First-principles data

We ran DFT-HSE06 on interstitial Rh in beta-Si3N4 (P63/m) (net spin 2 μB at charge +1 and 1 μB at charge 0) (remark: such values missed their lab check) and found that its Franck–Condon relaxation energy in charge state +1 after a vertical transition from charge state 0 is 0.84 eV, its electron–phonon coupling strength (Huang–Rhys factor) in charge state +1, from the geometry of charge state 0 is 13, its 1D effective phonon energy ħΩ, charge +1, +1/0 CCD is 54 meV, its Franck–Condon relaxation energy in charge state 0 after a vertical transition from charge state +1 is 0.81 eV, its electron–phonon coupling strength (Huang–Rhys factor) in charge state 0, from the geometry of charge state +1 is 13 and its 1D effective phonon energy ħΩ, charge 0, +1/0 CCD is 51 meV.